Simulation summary

Calculations on a complex of a F-on-N substitution and a vacant Ga site (FN–VGa) in wurtzite GaN in P6_3mc, no. 186 (Cs-symmetric defect, net charge -1) with RPBE at r²SCAN's lattice yield an average distance between the defect F and its 3 neighbouring Ga atoms in a supercell of 72 lattice sites sampled at a single k-point of 2.095 Å.